{"formula": "rhombohedral Pd-Ag compound Pd4Ag", "sg": "R-3m", "case": "ε_[11-20] = -2%, uniaxial", "xc": "PBEsol", "strain energy per atom [meV/atom]": 3.442, "stress along the uniaxial loading direction (positive for tension) [GPa]": -3.964}
{"formula": "monoclinic strontium calcium zinc oxide (Sr3CaZn4O8)", "sg": "Pm", "xc": "r²SCAN", "formation enthalpy [eV atom⁻¹]": -2.36}
{"formula": "monoclinic SnGeSTe", "sg": "Pm", "case": "uniaxially strained by +3% along [010], zero transverse strain", "xc": "HSE06", "theoretical band gap Eg [eV]": 1.01}
{"formula": "2H-SiC", "sg": "P6_3mc", "case": "hexagonal wurtzite as starting point", "xc": "LDA", "ΔE relative to P63mc [meV/atom]": 3.33}
{"formula": "SrAg2SeTe", "sg": "P3m1", "case": "-3% biaxial strain in the (10-10) plane", "xc": "PBEsol", "volume per atom [Å^3/atom]": 25.1}
{"formula": "trigonal Si2Te3", "sg": "P-31m", "xc": "TM", "remark": "doubtful: it includes the strain energy of another functional's geometry", "formation enthalpy [eV atom⁻¹]": -0.02, "measured": "Si2Te3 (P-31c): formation enthalpy -18.6 kcal/mol (298 K)"}
{"formula": "rhombohedral lithium calcium magnesium bromide (Li2CaMgBr6)", "sg": "R3", "xc": "DD-RSH-CAM", "theoretical lowest direct band-gap energy E_dir [eV]": 6.963}
{"formula": "orthorhombic Ti-Au-Ag compound Ti2AuAg", "sg": "Pmm2", "xc": "EAM (force field)", "incompressibility [GPa]": 122}
{"formula": "NbMoS4", "sg": "R3m", "case": "at 1.5 GPa", "xc": "r2SCAN+D3(BJ)", "ΔV/V [%]": -2.865}
{"formula": "trigonal lithium silver lutetium sulfide (Li3AgLu4S8)", "sg": "P-3m1", "xc": "PET-OMat-S (machine-learned potential)", "incompressibility [GPa]": 53}
{"formula": "monoclinic titanium tantalum vanadium carbide (TiTaV2C4)", "sg": "C2/m", "xc": "PET-OMat-S (machine-learned potential)", "softest optical mode frequency at q = 0 (negative if unstable) [cm⁻¹]": 145.2}
{"formula": "tetragonal LiKSO4", "sg": "I-4", "case": "at the lattice parameters of LiAgSO4", "xc": "B1WC", "theoretical lowest direct band-gap energy E_dir [eV]": 7.767}
{"formula": "tetragonal strontium lead tin telluride (SrPb2SnTe4)", "sg": "P4/mmm", "case": "[110], [001] shear strain component = +1.5%", "xc": "PET-OMat-S (machine-learned potential)", "strain energy per atom [meV/atom]": 0.247, "stress in shear [GPa]": 0.150}
{"formula": "orthorhombic Ba-Sn-Bi compound BaSnBi2", "sg": "Cmcm", "xc": "TM", "D(E) averaged from about 0.2 eV below to about 0.2 eV above EF [states/eV per atom]": 0.463}
{"formula": "monoclinic indium gallium aluminum antimonide (InGa3AlSb5)", "sg": "Cm", "xc": "r²SCAN", "remark": "doubtful: the gap is so narrow that the bands may be inverted", "hole effective mass (harmonic mean over directions) [m_0]": 0.066}
{"formula": "orthorhombic Li-Cu-In compound Li6Cu2In", "sg": "Immm", "xc": "PBEsol", "D(E) averaged from about 0.2 eV below to about 0.2 eV above EF [states/eV per atom]": 0.359}
{"formula": "cubic Ga-Bi compound GaBi", "sg": "Pm-3m", "xc": "HSE06", "D(E) averaged from about 0.2 eV below to about 0.2 eV above EF [states/eV per atom]": 0.509, "avg. Fermi velocity vF [10⁵ m/s]": 13.44}
{"formula": "CrIr3", "sg": "Pm-3m", "xc": "r2SCAN+SOC", "net magnetic moment μ [μB per atom]": 0.34}
{"formula": "CH6BF4N3", "sg": "R3m", "case": "at 2 GPa", "xc": "HSE06+D3", "average electron effective mass [m_0]": 2.01}
{"formula": "BeCdSiO4", "sg": "I-4", "xc": "r²SCAN", "incompressibility [GPa]": 120}
{"formula": "rhombohedral Sr-Pd-Cu-Zn compound SrPdCuZn", "sg": "R3m", "xc": "RPA@PBEsol", "remark": "doubtful: it includes the strain energy of another functional's geometry", "formation enthalpy [eV atom⁻¹]": -0.39}
{"formula": "orthorhombic Sr-Ag compound SrAg3", "sg": "Pmmn", "xc": "HSE06", "theoretical band gap Eg [eV]": 0.00}
{"formula": "cobalt iodide (CoI2)", "case": "nanosheet", "xc": "MS2", "net magnetic moment μ [μB per atom]": 1.00}
{"formula": "monoclinic magnesium cadmium zinc telluride (MgCd3Zn2Te6)", "sg": "Cm", "xc": "HSE06", "theoretical density [g cm⁻³]": 5.288, "mean distance to the closest neighbouring atom [Å]": 2.732, "a-axis length [Å]": 23.52, "b-axis lattice constant [Å]": 4.518, "lattice parameter c [Å]": 7.434, "β angle of the conventional unit cell [degrees]": 90.02}
{"formula": "CoOF", "sg": "P41212", "xc": "r²SCAN", "remark": "not the ground state", "theoretical density [g cm⁻³]": 5.367, "mean distance to the closest neighbouring atom [Å]": 1.828, "a-axis length [Å]": 4.384, "lattice parameter c [Å]": 6.048, "average Co-site bond length (6 nearest neighbors) [Å]": 1.933}
{"formula": "hexagonal Nb-Co-Sn compound NbCoSn", "sg": "P-62m", "xc": "OFR2", "remark": "doubtful: it includes the strain energy of another functional's geometry", "formation enthalpy [eV atom⁻¹]": -0.09}
{"formula": "tetragonal strontium titanium oxide (SrTiO3)", "sg": "P4mm", "case": "at the lattice parameters of BaTiO3", "xc": "LDA", "remark": "doubtful", "hole effective mass (harmonic mean over directions) [m_0]": 1.216}
{"formula": "monoclinic Nb2Re2S7Te", "sg": "Pm", "xc": "MACE-MPA-0+D3(BJ) (machine-learned potential)", "volume per atom [Å^3/atom]": 18.9}
{"formula": "Y5ScSb6", "sg": "C2/m", "case": "-1.5% biaxial strain in the (001) plane", "xc": "HLE17", "D(E) averaged from about 0.4 eV below to about 0.4 eV above EF [states/eV per atom]": 0.128}
{"formula": "tetragonal Fe-Co-Cd compound FeCo3Cd4", "sg": "P4/mmm", "xc": "PBEsol", "net magnetic moment μ [μB per atom]": 0.74}
{"formula": "tetragonal Co-Al-Cu compound Co5AlCu", "sg": "I4mm", "xc": "PET-OMat-S (machine-learned potential)", "Hill-averaged shear modulus GH [GPa]": 65.27, "Hill-averaged Young's modulus [GPa]": 173.7, "single-crystal elastic constant C11 [GPa]": 262.2, "single-crystal elastic constant C12 [GPa]": 84.92, "single-crystal elastic constant C13 [GPa]": 164.8, "single-crystal elastic constant C33 [GPa]": 185.2}
{"formula": "tetragonal Sr-In-Bi compound Sr2InBi5", "sg": "I4/mmm", "xc": "PET-OMat-S (machine-learned potential)", "softest optical mode frequency at q = 0 (negative if unstable) [cm⁻¹]": 24.26}